Calculated properties

- low-cristobalite SiO$_2$(101) (single-silanol coverage: 4.9 nm⁻²), band of the O-H stretch of weakly hydrogen-bonded OH bonded to Si (the lower in wavenumber of 2 such; one mode per cell) at the reacting site before the step O-H* + InMe3 → O-InMe2* + CH4, supercell cross-section 1.6 nm²: r²SCAN+rVV10 (remark: not checked against measurements) per-cell infrared absorption intensity for light polarized normal to the surface 18 km/mol
- splitting of CHCHC* into CHC* and CH* on the Ni$_2$Al$_3$(10$\bar{1}$1) surface with aluminum as the outermost layer: optB88-vdW//rev-vdW-DF2 (remark: the same calculation in rev-vdW-DF2 missed its lab check; a much lower path may exist) intrinsic activation energy of the surface step, from the adsorbed reactant 1.53 eV
- gallium diffusion along the CSL heterointerface of Rh(111) and Al-terminated α-phase Al$_2$O$_3$(0001), 3:1 lattice match, 30° rotation, strains of -2.2% and -2.2% in Al$_2$O$_3$: RPBE (remark: the same calculation in r2SCAN missed its lab check; an idealized interface; the cell's two interfaces act on each other across the thin layer) energy barrier for migration along [$\bar{1}$01] of the pair formed by Ga on a Rh site and a Rh vacancy 1.37 eV, energy barrier for migration along [1$\bar{2}$1] of the pair formed by Ga on a Rh site and a Rh vacancy 1.37 eV
- rearranged form of fluorinated α-Al2O3(1-102), with terminal F and bridging F, after replacing 4.9 O per nm² by 2 F each, 1.22 nm^2 surface supercell: r²SCAN+rVV10 (remark: a rebuilt layer, which a real surface needn't reach) E$_{vac}$(modified) − E$_{vac}$(unmodified), each relative to the potential deep in the slab 0.95 eV
- the aqueous cleavage of the Si-O bond of Si(C6H5)(OH)2-OSiH3 (a cluster model of a low-k film or a silane's monolayer) by HF, 3 further explicit waters, etchant at 1 mol/L, associative path: B3LYP-D4/C-PCM (remark: this method missed its lab check) increase in Gibbs energy at 25 °C across the pair of points setting the barrier in ωB97M-V 59.2 kJ/mol
- gas-phase protolysis Rh(EtCp)(chd) + HBr → Rh(chd)Br + EtCpH, EtCpH: 1-ethylcyclopentadiene, chd: 1,3-cyclohexadiene: ωB97X-D3(BJ) new Rh–Br bond length in the first product 2.38 Å, Mayer bond index for the Rh-Br bond formed in the first product 0.85, charge on Rh in the first product from Hirshfeld population analysis 0.29 e, H-C bond length in the second product (bond formed by the reaction) 1.11 Å, Mayer bond index for the H-C bond formed in the second product 0.92
- hydroxylated m-ZrO$_2$(001) with 7.5 bridging OH/nm², band of the O-H stretch of weakly hydrogen-bonded OH bonded to two Zr (2 modes per cell) at the reacting site after the step O-H* + HfCl4 → O-HfCl3* + HCl, supercell cross-section 1.1 nm²: r²SCAN+rVV10 (remark: the product may have lower forms) mean bond length ⟨r⟩ of the stretching bonds 0.965 Å, longitudinal interatomic force constant (Cartesian IFC) of the bond 47.5 eV/Å², d$_{HB}$(H···Cl) 2.53 Å
- MoO$_2$Cl$_2$* → MoO$_2$Cl* + Cl* on I-precovered, Si-terminated Mo$_3$Si(110) (5.9 I/nm²), cell cross-section 1.35 nm^2: RPBE//rev-vdW-DF2 (remark: the barrier may be far too high, as the path may not begin at the reactant's lowest pose; the layer rearranges into a higher form than its reference, and a lower one may exist; it binds differently on the clean surface) coverage-induced shift of the transition-state energy from its clean-surface value, both relative to the gas phase 3.85 eV
- Sn (space group I41/amd), white-tin-type structure, in shear on (110) along [001], other stresses relaxed: DFT-r2SCAN (remark: past the first instability in r2SCAN) min. Sn-Sn distance at max. stress (neighbors defined at zero strain) 3.05 Å, length of the longest original Sn–Sn bond at the stress maximum 3.19 Å
- cubic AlSc (space group Pm$\bar{3}$m, No. 221), one B atom captured by the Sc monovacancy, B coordinated by 4 Al and 3 Sc: DFT-r2SCAN (remark: not checked against measurements; a site further from the vacancy may bind it more) ZPE-uncorrected E$_{bind}$(B_i–vacancy) with attraction taken as positive -0.44 eV, ZPE-corrected binding energy of interstitial boron to the vacancy (positive for attraction) -0.38 eV
- dissociation of adsorbed Zr(CH$_3$)$_2$ into adsorbed Zr(CH$_3$) and CH$_3$ on the Al-terminated (110) surface of D0₂₃ ZrAl$_3$: rev-vdW-DF2 (remark: the saddle has no imaginary mode on a rigid slab) TS Zr···C distance (bond cleavage) 4.20 Å, net adsorbate charge at the transition state from Bader analysis -0.11 e, zero-point vibrational energy correction to the forward reaction barrier -0.04 eV
- substitutional gallium on an tantalum site in a-TaB$_2$, mean across local environments, one per site: DFT-r2SCAN (remark: not checked against measurements; a learned potential made the glass; only 1 site gave a value; sites were chosen for an easy hop of the host's atom) vacancy-mechanism activation energy referenced to Ta self-diffusion, ΔE$_m$ − E$_b$ with E$_b$ positive for attraction -2.11 eV
- Ge, $\mathrm{Si_{Ge}}$–$\mathrm{V_{Ge}}$ pair, net magnetization 1 μB (q = -1), 2 μB (q = -2): DD-r²SCAN (remark: the spin is unsure; the pair isn't bound at some charges; such values missed their lab check) structural relaxation energy of the q = -1 state from the atomic positions of the q = -2 state 0.02 eV, Huang–Rhys factor in charge state -1, starting from the geometry of charge state -2 3.2, ħΩ (charge -1, -1/-2 configuration coordinate) 8 meV, structural relaxation energy of the q = -2 state from the atomic positions of the q = -1 state 0.04 eV, Huang–Rhys factor in charge state -2, starting from the geometry of charge state -1 4.7, ħΩ (charge -2, -1/-2 configuration coordinate) 9 meV
- NbB2 (space group P6/mmm), Ta migration by the interstitial mechanism: DFT-r2SCAN Bader charge on Ta at the saddle point 0.51 e, magnetic moment of Ta at the transition state 0 μ_B, relaxation volume ΔV$_{rel}$ at the transition state 29.0 Å^3, minimum Ta-B distance at the transition state 2.04 Å, minimum Ta-Nb distance at the transition state 2.63 Å
- F⁻ cleavage of Si-C in SiF$_3$-CH$_2$F(aq), a cluster model of a low-κ film as made or after plasma, extra explicit waters: 3, etchant: 1 M, mechanism: associative: PBE0-D3(BJ)/SMD//B3LYP-D4 (remark: this method missed its lab check; no saddle was found, so a constrained structure stands in for it) ΔG‡(TS1) vs. separated reactants (Si–F formation, 25 °C) 33.1 kJ/mol
- TaSi2 (space group P6222), interstitial S, most stable site, S takes a site of Si and pushes that atom out, S next to 3 Si and 4 Ta, host Si displaced off the lattice sites: DFT-r2SCAN (remark: rough, from a coarse k-mesh) relaxation volume 18.1 Å^3
- bilayer with PtSe$_2$ below and PtSSe above, AbC CaB stacking, PtSSe layered Se-Pt-S from the bottom, bottom-up stacking notation, uppercase anions, strained into a commensurate 1×1 cell: rev-vdW-DF2 (remark: not checked against measurements; sensitive to the choice of valence shells) ΔE relative to AbC AbC stacking 113.45 meV per unit cell, interlayer separation measured between the facing planes of atoms 3.712 Å
- the aqueous cleavage of the Si-Si bond of SiF3-SiH2SiH3 (a cluster model of silicon) by F⁻, 3 further explicit waters, etchant at 1 mol/L, associative path: r²SCAN-D4/SMD//B3LYP-D4 (remark: this method missed its lab check; no saddle was found, so a constrained structure stands in for it) ΔG‡(TS1) vs. separated reactants (Si–F formation, 25 °C) 22.9 kJ/mol
- interstitial Pt in amorphous Ni$_{50}$Zr$_{50}$, optimized from starting points in the largest free-volume pockets, avg. over sites: RPBE on r²SCAN geometries (remark: not checked against measurements; a learned potential made the glass) E$_{sol}$ (ref. bulk Pt) -1.46 eV, E$_{sol}$(TS) of the lowest-barrier hop, ref. bulk Pt -0.45 eV
- AlAs, $\mathrm{V_{Al}}$–$\mathrm{H_{i}}$ pair, lowest-energy configuration for each charge state: DFT-HSE06 (remark: not checked against measurements) algebraically smallest eigenvalue of P$_{ij}$, the elastic dipole tensor, in the -2 charge state with E$_F$ at the valence-band edge (positive if the crystal expands) -3.7 eV, middle of the three eigenvalues of the elastic dipole P, charge state q = -2, Fermi level pinned at the VBM, P > 0 for expansion -1.6 eV, largest principal value of the elastic dipole tensor in charge state -2 with the Fermi level at the VBM (positive for lattice expansion) -1.6 eV
- Al_1 on Ni(100): RPBE (remark: the same calculation in r2SCAN+rVV10 missed its lab check on barriers) surface migration energy by the hopping mechanism, easiest direction 0.618 eV, surface exchange barrier 0.899 eV
- a-In-Zn-O (cation ratio In:Zn = 5:1), O atom (bonded to 4 In; 3.97 Å from the defect) at interstitial H (charge -1; as a hydroxyl; nearest metals Zn at 2.5 Å, In at 2.7 Å, In at 2.9 Å, In at 2.9 Å and In at 3.1 Å): DFT-r2SCAN (remark: such values missed their lab check; a learned potential made the glass; it may ionize in a larger cell; metals trap two of the electrons, and in HSE06 such forms are almost never as stable as charge +1; includes a lasting rearrangement of the glass) ¹⁷O quadrupolar coupling constant C_Q 2.96 MHz, η (EFG) 0.50
- cubic Ag (space group Fm$\bar{3}$m, No. 225), self-supporting film (orientation (111), thickness 0.71 nm), 3-atomic-layer slab, ordered F adsorption on the top side at a coverage of 6.9 × 10¹⁴ atoms/cm², conduction along [1$\bar{2}$1] at 300 K: PBEsol on rescaled r²SCAN geometries (remark: not checked against measurements) G$_{ball}$/W 6.67 G₀/nm, area-normalized ballistic conductance 0.736 ×10¹⁵ S/m², bulk-normalized ballistic conductance per area 0.831, relative conductivity σ/σ$_{bulk}$ (constant-τ approximation, same τ for both) 0.649, ballistic conductance relative to the clean film along the same crystal direction 0.793
- hexagonal GaN (space group P6$_3$mc, No. 186), cleavage fracture on a (10$\bar{1}$0) plane decorated with Al_Ga substitutional defects, wurtzite phase, Al areal density 1.51 nm⁻² (1 per 4 in-plane primitive cells), neutral supercell, cleavage plane between atomic layers separated by 1.84 Å, mixed Ga/N termination on each side, Al in the uncleaved crystal: DFT-r2SCAN net Bader charge of aluminum 2.41 e, minimum Al-N distance 1.894 Å, out-of-plane expansion at the sheet -0.02 Å